First-principles data

Pbcn Hf0.5Zr0.5O2 (001) slab in vacuum (2 cation layers), bare slab with cations ordered in alternating Hf and Zr planes, Miller indices for a 5.0 × 5.7 × 5.2 Å cell / r2SCAN+rVV10 (remark: not checked against measurements; the film left that phase as it relaxed, and what it became depends on the search) / vertical distance from cation layer 1 to cation layer 2, counted from the surface and averaged over the upper and lower faces: 2.747 angstrom
NH2/NH-terminated β-Si3N4(0001) (6.0 NH2 nm⁻², 6.0 NH nm⁻²), reaction N-H* + HfBr4 → N-HfBr3* + HBr (first ligand exchange), in-plane supercell area 1.50 nm² / RPBE//r2SCAN+rVV10 (remark: r2SCAN+rVV10 missed its lab check on barriers; a lower path may exist) / transition-state energy relative to the separated reactants: 1.04 eV / reverse activation energy from an intermediate: 0.46 eV
SiClN(CH3)2* dissociation into N(CH3)2* and SiCl* on the Ni/Si-terminated NiSi(111) surface / harmonic transition-state theory on r2SCAN+rVV10//rev-vdW-DF2 (remark: the same calculation in rev-vdW-DF2 missed its lab check on barriers; the saddle has no imaginary mode on a rigid slab; the barrier may be too low, as DFT didn't follow the whole path) / base-10 logarithm of the per-site reverse rate constant in s⁻¹ at 300 °C and unit coverages: 4.5
4H-CSi, defect pair of N substituting for C and interstitial O, 4H polytype, charge +1, Cs symmetry, local vibrational mode: the 2nd highest of 2, in a phonon gap / PBEsol at r2SCAN's lattice (remark: its lab check passed, but had no case like this) / harm. freq.: 713 cm⁻¹
the aqueous conversion of [VOF2(H2O)3]⁺ (distorted octahedral, singlet) to [VOF2(H2O)2]⁺ (square pyramidal, singlet), balanced by liquid water / PBE0-D3(BJ)/SMD//B3LYP-D4 with no outer waters (remark: not checked against measurements) / standard Gibbs free energy change at 25 °C: 7.3 kJ/mol
a single C adatom on Ni(111) / RPBE (remark: the same calculation in r2SCAN+rVV10 missed its lab check on barriers) / hopping diffusion barrier E_hop along the lowest-barrier direction: 0.303 eV
ordinary oxygen site in the vicinity of the interface of amorphous HfO2 on amorphous InGaZn4O7, 0.2 Å into the amorphous HfO2 from interface 1, total charge +1, reaction: O-H → H on another O, sought towards the channel's middle / HSE06 + transition-state theory with a kT/h prefactor (remark: one path at one site in one model; not checked against measurements) / lg(kf/s⁻¹), ZPE-corrected, at 125 °C: 9.0 / lg(kf/s⁻¹), ZPE-corrected, at 400 °C: 10.8 / log10 of the backward rate constant in s⁻¹, including ZPE correction, at 125 °C: 10.1 / log10 of the backward rate constant in s⁻¹, including ZPE correction, at 400 °C: 11.5
tetragonal (P42/nmc) Hf0.5Zr0.5O2 with Y on 6.25% of the cation sites and Ta on 6.25% of the cation sites, clamped to the polar phase's (001) plane at 0% biaxial strain, in its own lowest orientation, one quasi-random Hf14Zr14Y2Ta2O64 cell / r²SCAN (remark: not checked against measurements; the tetragonal cell is distorted, and is tetragonal only on average) / calculated energy band gap (counting any defect levels): 4.50 eV
reaction 5 Al(CH3CH(CH2)CH3)3(g) + 2 Ni(CH2CHCH2)2(g) → Ni2Al3(s) + 2 Al(CH3CH(CH2)CH3)2(CH2CHCH2)(g) + 11 CH3C(CH2)CH3(g) + 2 CH3CCH(g) + 13/2 H2(g) / r2SCAN+rVV10//rev-vdW-DF2 (remark: this method missed its lab check, putting depositions too far uphill) / ΔEel for the reaction: 7.10 eV / ΔrG at 200 °C, pi = 1 bar for every gas: -4.92 eV / ΔrG at 300 °C, pi = 1 bar for every gas: -7.05 eV / ΔrG at 400 °C, pi = 1 bar for every gas: -9.19 eV
chlorine-passivated Si(100)-2×1 surface with a single Cl on every dimer atom, C atom (bonded to 2 H and 2 C; one of 2 alike) of intact adsorbed BuNH2, θ = 0.85 nm⁻² / r2SCAN+rVV10 / shortest C–H bond length: 1.09 angstrom / maximum C–H bond length: 1.10 angstrom / shortest C–C bond: 1.52 angstrom / longest C-C bond distance: 1.53 angstrom / height along the surface normal, measured from the adsorbate-free slab's topmost heavy atom: 3.4 angstrom
SiH2OH adsorbed on Mo/Si-terminated tetragonal MoSi2(110) / rev-vdW-DF2 / nearest-neighbour distance from adsorbate Si to surface Si: 2.38 angstrom / d(Si_ads–Mo_surf), shortest: 2.58 angstrom / d(H_ads–Mo_surf), shortest: 1.83 angstrom / internal O-H bond length of the adsorbate: 0.97 angstrom / internal O-Si bond length of the adsorbate: 1.66 angstrom / longest Si-H bond length in the adsorbate: 1.70 angstrom
Si on Hf's site in a stack of amorphous HfO2 between TiN(001) electrodes with 5.2 more O per nm², 3.1 Å from the electrode's outer plane at interface 1, in the amorphous HfO2, at a site bonded to 1 N + 7 O, 8.6×10¹³ per cm² / HSE (remark: one site in one model; the defect moves or rebonds away from this site) / number of electrons the electrode gains from the defect, from Bader analysis: -0.05 / Bader charge on Si: 3.30 e